Relaxed structures from a DFT study of these cases:
- tricarbonyl(trimethylenemethane)ruthenium adsorbed on a full inhibitor layer of (tert-butyl)(dimethylamino)dimethylsilane (bound by SiMe2(tBu)(NMe2) → SiC8H20N* + ½ H2; 1.9 per nm²) on bare Ru(0001)
- the reaction Ru(tmm)(CO)3 → C7H5O3Ru* + H* (by C-H scission; Ru(tmm)(CO)3 = tricarbonyl(trimethylenemethane)ruthenium) at a full inhibitor layer of (tert-butyl)(dimethylamino)dimethylsilane (bound by SiMe2(tBu)(NMe2) → SiC8H20N* + ½ H2; 1.9 per nm²) on bare Ru(0001)
- the reaction Ru(tmm)(CO)3 → Ru(tmm)(CO)2* + CO* (Ru(tmm)(CO)3 = tricarbonyl(trimethylenemethane)ruthenium) at a full inhibitor layer of (tert-butyl)(dimethylamino)dimethylsilane (bound by SiMe2(tBu)(NMe2) → SiC8H20N* + ½ H2; 1.9 per nm²) on bare Ru(0001)
- the reaction Ru(tmm)(CO)3 → Ru(tmm)(CO)3* (between the inhibitors; Ru(tmm)(CO)3 = tricarbonyl(trimethylenemethane)ruthenium) at a full inhibitor layer of (tert-butyl)(dimethylamino)dimethylsilane (bound by SiMe2(tBu)(NMe2) → SiC8H20N* + ½ H2; 1.9 per nm²) on bare Ru(0001)
- tricarbonyl(trimethylenemethane)ruthenium adsorbed on a full inhibitor layer of (tert-butyl)(dimethylamino)dimethylsilane (bound by SiMe2(tBu)(NMe2) → SiC8H20N* + ½ H2; 1.9 per nm²), less one molecule per cell, on bare Ru(0001)
- the reaction Ru(tmm)(CO)3 → Ru(tmm)(CO)2* + CO* (Ru(tmm)(CO)3 = tricarbonyl(trimethylenemethane)ruthenium) at a full inhibitor layer of (tert-butyl)(dimethylamino)dimethylsilane (bound by SiMe2(tBu)(NMe2) → SiC8H20N* + ½ H2; 1.9 per nm²), less one molecule per cell, on bare Ru(0001)

They can include metastable forms and reference structures, such as a clean host or a free molecule. Learned potentials proposed many of the starting structures, and made any amorphous part.

A slab (C31H66N3O3Ru101Si3), relaxed in r2SCAN+rVV10 with the first 50 atoms held:
207
Lattice="13.485 0 0 -6.7425 11.6784 0 0 0 30" pbc="T T F"
Ru 0 1.557 6
Ru 2.697 1.557 6
Ru 5.394 1.557 6
Ru 8.091 1.557 6
Ru 10.788 1.557 6
Ru -1.349 3.893 6
Ru 1.348 3.893 6
Ru 4.045 3.893 6
Ru 6.742 3.893 6
Ru 9.439 3.893 6
Ru -2.697 6.229 6
Ru 0 6.229 6
Ru 2.697 6.229 6
Ru 5.394 6.229 6
Ru 8.091 6.229 6
Ru -4.046 8.564 6
Ru -1.349 8.564 6
Ru 1.348 8.564 6
Ru 4.045 8.564 6
Ru 6.742 8.564 6
Ru -5.394 10.9 6
Ru -2.697 10.9 6
Ru 0 10.9 6
Ru 2.697 10.9 6
Ru 5.394 10.9 6
Ru 1.348 0.779 8.126
Ru 4.045 0.779 8.126
Ru 6.742 0.779 8.126
Ru 9.439 0.779 8.126
Ru 12.136 0.779 8.126
Ru 0 3.114 8.126
Ru 2.697 3.114 8.126
Ru 5.394 3.114 8.126
Ru 8.091 3.114 8.126
Ru 10.788 3.114 8.126
Ru -1.349 5.45 8.126
Ru 1.348 5.45 8.126
Ru 4.045 5.45 8.126
Ru 6.742 5.45 8.126
Ru 9.439 5.45 8.126
Ru -2.697 7.786 8.126
Ru 0 7.786 8.126
Ru 2.697 7.786 8.126
Ru 5.394 7.786 8.126
Ru 8.091 7.786 8.126
Ru -4.046 10.121 8.126
Ru -1.349 10.121 8.126
Ru 1.348 10.121 8.126
Ru 4.045 10.121 8.126
Ru 6.742 10.121 8.126
Ru 0.004 1.568 10.248
Ru 2.699 1.565 10.241
Ru 4.049 3.902 10.25
Ru -4.061 8.556 10.249
Ru -1.342 8.558 10.248
Ru 4.036 8.564 10.249
Ru -5.394 10.916 10.249
Ru -2.683 10.891 10.25
Ru 0.01 10.891 10.249
Ru 5.398 1.565 10.251
Ru 8.089 1.562 10.251
Ru 10.784 1.554 10.251
Ru -1.334 3.892 10.258
Ru 1.343 3.888 10.263
Ru 6.737 3.905 10.258
Ru 9.444 3.892 10.251
Ru -2.693 6.221 10.253
Ru 0.004 6.221 10.251
Ru 2.696 6.227 10.263
Ru 5.4 6.226 10.264
Ru 8.077 6.228 10.25
Ru 1.347 8.572 10.263
Ru 6.733 8.563 10.253
Ru 2.689 10.889 10.259
Ru 5.384 10.898 10.254
Ru 1.334 0.75 12.32
Ru 4.055 0.791 12.281
Ru 6.732 0.82 12.273
Ru 9.46 0.791 12.29
Ru 12.099 0.759 12.27
Ru 2.726 3.125 12.304
Ru 5.387 3.095 12.291
Ru 8.095 3.091 12.29
Ru 10.769 3.125 12.291
Ru 9.479 5.434 12.273
Ru -1.361 5.463 12.292
Ru 1.371 5.466 12.3
Ru 4.016 5.46 12.299
Ru -2.686 7.766 12.284
Ru 0.004 7.751 12.308
Ru 2.704 7.757 12.297
Ru 5.363 7.799 12.309
Ru 8.12 7.784 12.328
Ru -4.043 10.123 12.273
Ru -1.363 10.14 12.325
Ru 4.063 10.123 12.293
Ru 6.732 10.127 12.292
Ru -0.009 3.097 12.401
Ru 6.759 5.441 12.402
Ru 1.343 10.142 12.402
C 1.072 0.179 14.358
C 8.606 7.853 14.403
C -1.709 10.492 14.397
H 9.235 0.438 14.573
H 11.246 3.249 14.59
H 2.844 3.334 14.626
H 7.821 3.427 14.567
H -3.886 7.424 14.62
H 0.276 7.512 14.615
H 5.022 7.697 14.61
H 6.916 11.244 14.557
H -1.868 11.559 14.622
N -0.142 2.963 14.726
N 6.922 5.341 14.733
H -2.608 9.955 14.741
N 1.316 10.357 14.733
H -4.804 11.283 14.726
H 7.488 0.728 14.778
H 11.752 1.554 14.799
H 5.5 3.786 14.843
H 8.97 4.772 14.788
H -4.857 8.895 14.76
H 3.382 9.943 14.835
H 1.062 4.704 14.928
H -0.681 4.995 14.903
H 4.808 5.41 14.95
H 2.35 8.516 14.976
C 8.321 0.085 15.085
C 11.967 2.584 15.1
C 7.989 4.389 15.087
H 3.51 1.849 15.3
C 0.099 4.319 15.273
C 5.653 4.79 15.26
C 2.446 9.564 15.266
Si 1.044 1.731 15.374
C 2.709 2.583 15.423
Si 7.309 6.996 15.407
Si -0.303 9.833 15.406
H -1.244 7.543 15.511
C 5.68 7.913 15.47
C -0.236 7.966 15.481
H 5.851 8.993 15.473
H 8.489 0.201 16.164
H 11.803 2.692 16.18
H 7.996 4.177 16.165
H 2.871 3.104 16.37
H 0.068 4.321 16.368
H 5.668 4.713 16.355
H 0.301 7.621 16.37
H 5.105 7.654 16.366
H 2.512 9.645 16.359
H 4.931 0.496 16.694
H -3.406 7.163 16.737
H 6.427 10.999 16.687
H 12.016 0.619 16.997
H 6.61 0.915 17.041
H 9.625 5.481 17.006
H -4.514 11.381 17.024
H -5.119 9.07 17.091
H -2.668 9.761 17.056
C 0.641 1.219 17.201
C 7.962 6.911 17.229
C -0.582 10.443 17.226
C 12.979 0.203 17.3
C 5.79 0.252 17.322
H 2.745 5.07 17.305
C 9.438 6.507 17.328
H 2.597 7.484 17.337
C 1.921 0.513 17.691
C 7.85 8.36 17.743
C -1.802 9.637 17.713
H 2.761 1.204 17.785
H -1.588 8.568 17.785
H 6.811 8.685 17.837
H -0.595 2.866 17.976
H 7.271 4.962 17.972
H 1.455 10.76 17.989
H 1.143 3.144 18.129
H 6.074 6.253 18.119
C 0.364 2.378 18.166
C 7.141 6.028 18.173
H 0.863 9.104 18.18
C 0.568 10.155 18.195
C 3.131 5.086 18.318
O -0.846 5.928 18.262
H 6.134 11.54 18.338
H 5.515 0.492 18.357
H -3.714 6.586 18.37
C 2.98 7.484 18.351
H 1.743 0.071 18.679
H 3.526 4.15 18.697
H 8.312 8.435 18.735
H -2.098 9.984 18.71
C 0.151 6.038 18.814
C 3.657 6.317 18.819
H 3.249 8.45 18.761
H 0.333 2.001 19.196
H 7.456 6.2 19.21
H 0.254 10.386 19.221
Ru 1.806 6.182 19.761
C 4 6.321 20.205
H 4.417 5.421 20.641
H 4.298 7.255 20.664
C 1.453 4.71 20.929
C 1.236 7.578 20.939
O 1.287 3.813 21.619
O 0.932 8.436 21.631

A slab (C31H66N3O3Ru101Si3), relaxed in r2SCAN+rVV10 with the first 50 atoms held:
207
Lattice="13.485 0 0 -6.7425 11.6784 0 0 0 30" pbc="T T F"
Ru 0 1.557 6
Ru 2.697 1.557 6
Ru 5.394 1.557 6
Ru 8.091 1.557 6
Ru 10.788 1.557 6
Ru -1.349 3.893 6
Ru 1.348 3.893 6
Ru 4.045 3.893 6
Ru 6.742 3.893 6
Ru 9.439 3.893 6
Ru -2.697 6.229 6
Ru 0 6.229 6
Ru 2.697 6.229 6
Ru 5.394 6.229 6
Ru 8.091 6.229 6
Ru -4.046 8.564 6
Ru -1.349 8.564 6
Ru 1.348 8.564 6
Ru 4.045 8.564 6
Ru 6.742 8.564 6
Ru -5.394 10.9 6
Ru -2.697 10.9 6
Ru 0 10.9 6
Ru 2.697 10.9 6
Ru 5.394 10.9 6
Ru 1.348 0.779 8.126
Ru 4.045 0.779 8.126
Ru 6.742 0.779 8.126
Ru 9.439 0.779 8.126
Ru 12.136 0.779 8.126
Ru 0 3.114 8.126
Ru 2.697 3.114 8.126
Ru 5.394 3.114 8.126
Ru 8.091 3.114 8.126
Ru 10.788 3.114 8.126
Ru -1.349 5.45 8.126
Ru 1.348 5.45 8.126
Ru 4.045 5.45 8.126
Ru 6.742 5.45 8.126
Ru 9.439 5.45 8.126
Ru -2.697 7.786 8.126
Ru 0 7.786 8.126
Ru 2.697 7.786 8.126
Ru 5.394 7.786 8.126
Ru 8.091 7.786 8.126
Ru -4.046 10.121 8.126
Ru -1.349 10.121 8.126
Ru 1.348 10.121 8.126
Ru 4.045 10.121 8.126
Ru 6.742 10.121 8.126
Ru 2.695 1.563 10.238
Ru 5.398 1.568 10.244
Ru 4.045 3.893 10.248
Ru -2.689 6.22 10.245
Ru -1.342 8.561 10.239
Ru 4.045 8.565 10.25
Ru 6.736 8.562 10.24
Ru 5.384 10.897 10.245
Ru 0.01 1.568 10.254
Ru 8.094 1.558 10.255
Ru 10.784 1.559 10.256
Ru -1.338 3.89 10.253
Ru 1.347 3.885 10.261
Ru 6.74 3.901 10.252
Ru 9.441 3.89 10.255
Ru 0 6.228 10.251
Ru 2.697 6.227 10.259
Ru 5.403 6.231 10.262
Ru 8.076 6.231 10.253
Ru -4.062 8.569 10.255
Ru 1.343 8.57 10.263
Ru -5.382 10.911 10.254
Ru -2.694 10.882 10.253
Ru 0.006 10.886 10.253
Ru 2.691 10.893 10.253
Ru 1.307 0.759 12.345
Ru 4.028 0.77 12.289
Ru 6.719 0.79 12.298
Ru 9.452 0.801 12.293
Ru 12.139 0.753 12.3
Ru 2.721 3.121 12.294
Ru 5.357 3.12 12.281
Ru 8.108 3.092 12.293
Ru 10.764 3.112 12.292
Ru 4.023 5.447 12.295
Ru -1.323 5.473 12.284
Ru 1.36 5.473 12.296
Ru 9.464 5.464 12.298
Ru -2.69 7.806 12.29
Ru -0.001 7.763 12.297
Ru 2.714 7.765 12.295
Ru 5.374 7.801 12.296
Ru 8.132 7.758 12.345
Ru -4.045 10.119 12.3
Ru 4.059 10.088 12.284
Ru 6.761 10.106 12.293
Ru -1.347 10.168 12.344
Ru -0.001 3.157 12.407
Ru 6.71 5.42 12.404
Ru 1.393 10.103 12.409
C 0.08 0.324 14.081
C 9.101 6.912 14.085
C -1.111 11.442 14.078
H 12.428 0.537 14.176
H 6.377 0.647 14.175
H 9.503 5.828 14.176
H 4.709 0.205 14.505
H -3.547 7.494 14.517
H 6.897 10.98 14.505
H 6.803 3.189 14.691
H -1.866 4.269 14.735
N 6.758 5.295 14.749
H -0.601 7.874 14.75
H 3.248 11.302 14.72
H 8.536 0.631 14.786
H 2.963 2.455 14.795
H 11.393 2.514 14.806
N -0.068 3.171 14.761
H 8.406 3.945 14.768
H 5.754 8.23 14.767
N 1.447 10.208 14.763
H 1.706 4.329 14.94
H 4.857 4.402 14.917
H 0.201 5.254 14.954
H 4.833 6.167 14.985
H 1.645 8.105 15.001
H 3.165 9.003 14.967
C 7.377 4.012 15.138
C -1.476 3.343 15.174
C 2.246 11.385 15.16
Si 0.653 1.6 15.32
C 0.677 4.33 15.304
C 5.385 5.282 15.304
Si 7.704 6.738 15.315
C 2.131 9.025 15.331
Si -0.281 10.307 15.31
H 2.961 0.856 15.505
H -2.012 8.598 15.491
C -0.921 8.569 15.535
H 7.066 9.088 15.546
C 2.489 1.839 15.567
C 6.506 8.151 15.56
H 7.372 3.876 16.226
H 2.356 11.449 16.25
H 5.727 1.439 16.346
H -1.573 3.415 16.264
H -2.977 5.93 16.337
H 5.253 11.31 16.328
H 0.666 4.325 16.401
H 5.403 5.229 16.399
H 2.142 9.067 16.428
H 5.99 8.072 16.524
H -0.631 8.157 16.506
H 2.716 2.261 16.552
H 11.327 1.216 16.732
H 9.489 4.54 16.727
H -3.86 8.358 16.702
H -5.701 10.804 16.718
H -2.66 11.103 16.699
H 7.436 1.273 16.763
H 3.013 6.851 16.901
C 12.074 0.474 17.021
C 6.426 0.961 17.039
C 9.737 5.562 17.019
C 8.514 6.486 17.049
C 0.013 1.045 17.058
C -0.484 11.115 17.055
H 2.853 4.463 17.357
C -4.482 7.886 17.468
C -1.937 10.812 17.467
C -5.787 11.581 17.483
H 1.962 0.261 17.706
H 8.174 8.561 17.687
H -2.089 9.753 17.682
C 3.407 6.999 17.899
H 11.8 0.104 18.018
H 6.221 1.365 18.039
H -0.626 2.938 17.982
H 7.208 4.971 17.967
H 10.189 5.518 18.017
O -0.565 6.077 18.044
H 1.48 10.777 17.989
C 0.099 2.135 18.135
C 7.534 6.002 18.124
H 3.808 7.983 18.113
C 0.43 10.512 18.13
H 1.092 2.589 18.187
H 6.641 6.629 18.176
H 0.362 9.42 18.162
C 3.249 4.639 18.35
H -3.872 7.805 18.376
H -6.175 11.102 18.39
H -2.186 11.373 18.377
C 3.938 5.868 18.596
C 0.439 6.11 18.595
H 3.529 3.759 18.918
H -0.108 1.699 19.121
H 8.015 6.041 19.11
H 0.135 10.881 19.12
Ru 2.103 6.169 19.531
C 4.304 6.102 19.957
H 4.727 7.062 20.225
C 1.768 7.822 20.436
H 4.609 5.26 20.567
C 1.559 4.999 20.944
O 1.611 8.821 20.97
O 1.27 4.272 21.778

A slab (C24H60N3Ru100Si3), relaxed in r2SCAN+rVV10 with the first 50 atoms held:
190
Lattice="13.485 0 0 -6.7425 11.6784 0 0 0 27.5" pbc="T T F"
Ru 0 1.557 6
Ru 2.697 1.557 6
Ru 5.394 1.557 6
Ru 8.091 1.557 6
Ru 10.788 1.557 6
Ru -1.349 3.893 6
Ru 1.348 3.893 6
Ru 4.045 3.893 6
Ru 6.742 3.893 6
Ru 9.439 3.893 6
Ru -2.697 6.229 6
Ru 0 6.229 6
Ru 2.697 6.229 6
Ru 5.394 6.229 6
Ru 8.091 6.229 6
Ru -4.046 8.564 6
Ru -1.349 8.564 6
Ru 1.348 8.564 6
Ru 4.045 8.564 6
Ru 6.742 8.564 6
Ru -5.394 10.9 6
Ru -2.697 10.9 6
Ru 0 10.9 6
Ru 2.697 10.9 6
Ru 5.394 10.9 6
Ru 1.348 0.779 8.126
Ru 4.045 0.779 8.126
Ru 6.742 0.779 8.126
Ru 9.439 0.779 8.126
Ru 12.136 0.779 8.126
Ru 0 3.114 8.126
Ru 2.697 3.114 8.126
Ru 5.394 3.114 8.126
Ru 8.091 3.114 8.126
Ru 10.788 3.114 8.126
Ru -1.349 5.45 8.126
Ru 1.348 5.45 8.126
Ru 4.045 5.45 8.126
Ru 6.742 5.45 8.126
Ru 9.439 5.45 8.126
Ru -2.697 7.786 8.126
Ru 0 7.786 8.126
Ru 2.697 7.786 8.126
Ru 5.394 7.786 8.126
Ru 8.091 7.786 8.126
Ru -4.046 10.121 8.126
Ru -1.349 10.121 8.126
Ru 1.348 10.121 8.126
Ru 4.045 10.121 8.126
Ru 6.742 10.121 8.126
Ru 2.696 1.564 10.237
Ru 5.399 1.568 10.244
Ru 4.045 3.893 10.25
Ru -2.69 6.22 10.245
Ru 0 6.228 10.249
Ru -1.342 8.56 10.238
Ru 4.044 8.565 10.249
Ru 6.736 8.562 10.238
Ru 5.385 10.897 10.244
Ru 0.01 1.569 10.253
Ru 8.093 1.558 10.256
Ru 10.784 1.559 10.257
Ru -1.339 3.89 10.253
Ru 1.347 3.885 10.262
Ru 6.739 3.902 10.253
Ru 9.441 3.89 10.255
Ru 2.698 6.226 10.259
Ru 5.403 6.231 10.262
Ru 8.076 6.231 10.253
Ru -4.061 8.569 10.255
Ru 1.343 8.57 10.262
Ru -5.381 10.912 10.254
Ru -2.693 10.882 10.254
Ru 0.006 10.885 10.254
Ru 2.691 10.893 10.253
Ru 1.309 0.759 12.344
Ru 4.026 0.772 12.287
Ru 6.719 0.788 12.301
Ru 9.451 0.801 12.293
Ru 12.141 0.752 12.299
Ru 2.72 3.121 12.296
Ru 5.358 3.12 12.283
Ru 8.107 3.092 12.294
Ru 10.763 3.112 12.292
Ru 4.024 5.445 12.296
Ru -1.324 5.475 12.283
Ru 1.359 5.473 12.296
Ru 9.462 5.463 12.298
Ru -2.69 7.806 12.291
Ru -0.001 7.762 12.296
Ru 2.715 7.764 12.293
Ru 5.374 7.801 12.294
Ru 8.133 7.759 12.345
Ru -4.044 10.121 12.301
Ru 4.06 10.089 12.282
Ru 6.762 10.104 12.292
Ru -1.347 10.166 12.345
Ru -0.006 3.158 12.407
Ru 6.709 5.424 12.405
Ru 1.395 10.101 12.408
C 0.096 0.337 14.081
C 9.105 6.92 14.084
C -1.1 11.418 14.087
H 12.441 0.535 14.173
H 6.378 0.632 14.177
H 9.504 5.835 14.176
H 4.717 0.172 14.516
H -3.539 7.502 14.51
H 6.922 10.996 14.508
H 6.782 3.214 14.71
H -1.95 4.214 14.726
H 3.273 11.28 14.709
H 8.563 0.613 14.776
H 2.931 2.517 14.758
H 11.364 2.45 14.768
N -0.119 3.175 14.768
H 8.388 3.957 14.778
N 6.753 5.32 14.769
H -0.604 7.875 14.762
H 5.783 8.268 14.778
N 1.469 10.192 14.769
H 4.843 4.448 14.923
H 0.091 5.265 14.915
H 3.184 8.98 14.93
H 1.616 4.381 15.012
H 4.837 6.212 14.998
H 1.663 8.088 15.007
C -1.538 3.293 15.157
C 7.362 4.032 15.155
C 2.274 11.368 15.154
Si 0.647 1.625 15.319
C 0.57 4.366 15.318
C 5.377 5.32 15.317
Si 7.714 6.756 15.323
C 2.161 9.005 15.322
Si -0.255 10.298 15.323
H 2.986 0.975 15.587
C 2.472 1.938 15.568
C 6.531 8.179 15.574
H -1.981 8.589 15.575
C -0.89 8.559 15.569
H 7.102 9.11 15.564
H -1.656 3.345 16.246
H 7.365 3.895 16.243
H 2.391 11.44 16.242
H 5.736 1.44 16.311
H -2.951 5.985 16.31
H 5.308 11.253 16.305
H 0.503 4.393 16.415
H 5.385 5.262 16.414
H 2.206 9.046 16.419
H 2.665 2.448 16.518
H -0.554 8.138 16.523
H 6.014 8.106 16.536
H 11.334 1.138 16.707
H 7.45 1.294 16.711
H 9.543 4.578 16.709
H -3.88 8.406 16.703
H -5.614 10.839 16.694
H -2.631 11.091 16.714
C 12.1 0.418 17
C 0.02 1.033 17.049
C 6.446 0.982 17.006
C 9.78 5.603 17.004
C 8.541 6.507 17.053
C -0.452 11.135 17.055
C -4.476 7.912 17.476
C -1.9 10.828 17.484
C -5.743 11.599 17.47
H 1.986 0.317 17.714
H 8.17 8.566 17.717
H -2.037 9.773 17.726
H 11.83 0.037 17.993
H 6.249 1.406 17.999
H -0.684 2.898 17.977
H 7.291 4.953 17.978
H 10.243 5.559 17.997
H 1.523 10.834 17.975
C 0.06 2.115 18.135
C 7.584 5.993 18.135
C 0.476 10.566 18.135
H 1.041 2.592 18.203
H 6.672 6.594 18.196
H 0.414 9.477 18.198
H -3.848 7.836 18.373
H -6.126 11.09 18.363
H -2.149 11.408 18.381
H -0.149 1.665 19.114
H 8.072 6.047 19.116
H 0.189 10.965 19.116

A slab (C31H66N3O3Ru101Si3), relaxed in r2SCAN+rVV10 with the first 50 atoms held:
207
Lattice="13.485 0 0 -6.7425 11.6784 0 0 0 30" pbc="T T F"
Ru 0 1.557 6
Ru 2.697 1.557 6
Ru 5.394 1.557 6
Ru 8.091 1.557 6
Ru 10.788 1.557 6
Ru -1.349 3.893 6
Ru 1.348 3.893 6
Ru 4.045 3.893 6
Ru 6.742 3.893 6
Ru 9.439 3.893 6
Ru -2.697 6.229 6
Ru 0 6.229 6
Ru 2.697 6.229 6
Ru 5.394 6.229 6
Ru 8.091 6.229 6
Ru -4.046 8.564 6
Ru -1.349 8.564 6
Ru 1.348 8.564 6
Ru 4.045 8.564 6
Ru 6.742 8.564 6
Ru -5.394 10.9 6
Ru -2.697 10.9 6
Ru 0 10.9 6
Ru 2.697 10.9 6
Ru 5.394 10.9 6
Ru 1.348 0.779 8.126
Ru 4.045 0.779 8.126
Ru 6.742 0.779 8.126
Ru 9.439 0.779 8.126
Ru 12.136 0.779 8.126
Ru 0 3.114 8.126
Ru 2.697 3.114 8.126
Ru 5.394 3.114 8.126
Ru 8.091 3.114 8.126
Ru 10.788 3.114 8.126
Ru -1.349 5.45 8.126
Ru 1.348 5.45 8.126
Ru 4.045 5.45 8.126
Ru 6.742 5.45 8.126
Ru 9.439 5.45 8.126
Ru -2.697 7.786 8.126
Ru 0 7.786 8.126
Ru 2.697 7.786 8.126
Ru 5.394 7.786 8.126
Ru 8.091 7.786 8.126
Ru -4.046 10.121 8.126
Ru -1.349 10.121 8.126
Ru 1.348 10.121 8.126
Ru 4.045 10.121 8.126
Ru 6.742 10.121 8.126
Ru 5.39 1.557 10.235
Ru 8.088 1.567 10.249
Ru 4.04 3.895 10.244
Ru 0.004 6.231 10.247
Ru 2.709 6.227 10.24
Ru 6.726 8.549 10.235
Ru 1.341 8.567 10.234
Ru 4.059 8.576 10.216
Ru -2.68 10.886 10.239
Ru 2.693 10.911 10.241
Ru 5.402 10.894 10.244
Ru 0.003 1.568 10.272
Ru 2.69 1.576 10.277
Ru 10.793 1.556 10.253
Ru -1.344 3.884 10.255
Ru 1.349 3.889 10.253
Ru 6.752 3.893 10.26
Ru 9.43 3.892 10.263
Ru -2.704 6.224 10.257
Ru 8.095 6.217 10.254
Ru 5.389 6.256 10.279
Ru -4.048 8.566 10.265
Ru -1.345 8.563 10.255
Ru -5.39 10.893 10.253
Ru -0.007 10.895 10.252
Ru 1.353 0.785 12.303
Ru 4.061 0.752 12.286
Ru 6.741 0.765 12.262
Ru 9.448 0.763 12.279
Ru 12.101 0.797 12.303
Ru 5.378 3.123 12.259
Ru 10.786 3.072 12.27
Ru 4.055 5.442 12.282
Ru 6.721 5.435 12.292
Ru -1.344 5.465 12.282
Ru 1.378 5.469 12.269
Ru 8.147 7.744 12.321
Ru -2.68 7.777 12.288
Ru -0.006 7.808 12.287
Ru 2.662 7.786 12.269
Ru -3.994 10.136 12.299
Ru 1.307 10.145 12.282
Ru 2.717 3.093 12.366
Ru 8.075 3.068 12.391
Ru 0.005 3.161 12.388
Ru 9.426 5.41 12.354
Ru -1.365 10.117 12.406
Ru 6.742 10.145 12.407
Ru 4.019 10.206 12.375
Ru 5.418 7.757 12.528
C 3.838 8.804 13.821
C 6.774 8.141 14.038
C -2.528 10.751 14.144
C 6.91 10.996 14.114
H -1.645 4.93 14.258
H 1.94 6.056 14.29
O 2.842 8.216 14.321
H -3.62 10.437 14.267
H 4.208 0.168 14.382
H 5.795 5.209 14.396
H 6.511 1.183 14.529
C 2.805 2.614 14.483
C 9.405 5.174 14.495
O 7.831 7.657 14.46
H 0.381 7.835 14.498
H 8.912 0.963 14.61
H 5.76 2.797 14.568
H -0.086 5.764 14.582
H 1.217 10.503 14.554
O 0.856 0.141 14.682
H 2.598 1.567 14.71
H 11.759 2.425 14.729
N 7.867 2.804 14.699
N -0.015 3.649 14.707
H 10.184 4.441 14.744
Ru 5.507 9.508 14.743
H -2.357 7.587 14.766
H 3.809 2.841 14.861
C -0.714 4.927 14.867
H 9.73 6.122 14.92
C 6.572 2.189 14.982
H 9.889 2.353 15.107
H 3.391 5.463 15.054
C 8.91 1.894 15.2
C 2.301 5.485 15.165
C -0.832 2.6 15.338
H -0.274 1.671 15.371
Si 1.678 3.746 15.381
Si 8.002 4.47 15.429
C 6.284 5.195 15.387
H -3.808 8.292 15.486
C 0.272 8.106 15.589
C -2.734 8.166 15.623
C 0.852 10.421 15.613
H 6.308 6.227 15.728
Si -1.869 9.81 15.673
N -0.177 9.445 15.772
H -1.064 5.083 15.896
H 0.496 11.41 15.897
H 5.617 4.629 16.045
H 2.074 6.126 16.018
H -0.408 7.388 16.041
H 1.268 7.983 16.015
H 6.401 2.08 16.059
H 1.728 10.17 16.222
H 3.666 11.091 16.221
H 8.736 1.626 16.251
C 4.739 10.967 16.293
H 12.072 0.192 16.373
H -1.137 2.89 16.35
H -2.57 7.566 16.523
H 3.459 8.605 16.476
C 4.538 8.568 16.526
H 4.423 1.037 16.593
C 6.678 9.593 16.637
H -4.336 11.004 16.646
H 7.301 10.471 16.69
H 4.972 7.607 16.779
C 5.274 9.749 16.805
H 7.139 8.645 16.89
H 2.032 1.351 17.146
H 10.557 4.798 17.09
H 3.858 3.233 17.244
H 8.687 6.621 17.181
H 10.156 3.091 17.319
C 1.677 3.494 17.293
C 8.418 4.44 17.319
C -2.308 10.657 17.331
C 4.831 0.45 17.421
H 5.916 0.571 17.435
H -4.138 9.496 17.543
C -3.82 10.539 17.489
H 0.373 1.75 17.58
C 9.886 4.108 17.609
H 3.353 4.902 17.552
C 1.415 2.046 17.714
C 3.108 3.854 17.741
H 0.838 5.473 17.76
C 8.175 5.883 17.806
H 7.112 6.135 17.822
H 7.727 2.451 17.947
H -0.34 4.157 17.851
H 6.46 3.685 17.971
C 0.705 4.422 18.031
C 7.524 3.507 18.146
H 4.447 0.889 18.351
H -0.538 9.98 18.423
H -4.16 11.038 18.404
H -1.875 8.829 18.461
C -1.625 9.894 18.472
H 10.082 4.204 18.684
H 1.656 1.914 18.776
H 3.206 3.682 18.82
H 8.553 5.994 18.829
H 0.869 4.344 19.113
H 7.707 3.67 19.215
H -1.958 10.298 19.436
